Crystal & Space group & System & Method & Remark & Result \\
\hline
diamond cubic elemental silicon & Fd$\bar{3}$m & nitrogen substitutional adjacent to a hydrogen interstitial, charge 0, C3v symmetry, local vibrational mode: the highest of 3, mainly a stretch of Si-H & RPBE at r2SCAN's lattice & - & harmonic mode frequency ω (64-site supercell, Brillouin zone sampled at one point) 2185 cm^-1 \\
α-quartz silicon(IV) oxide & P3$_2$21 & silicon-site carbon adjacent to oxygen-site nitrogen, charge -1, C1 symmetry, local vibrational mode: the 2nd highest of 4, in a phonon gap & PBEsol at r2SCAN's lattice & its lab check passed, but had no case like this; the structure may be metastable in r2SCAN & harmonic vibrational frequency 982 cm^-1 \\